| formula | space group | system | method | remark | energy of formation [eV] |
|---|---|---|---|---|---|
| GeSi5 | P63mc, no. 186 | neutral Si vacancy (site 4 of 5), 48-atom simulation cell, Ge-rich chemical potentials | PBEsol | doubtful: the cell, or its vacuum, may be too small for this result | 2.61 |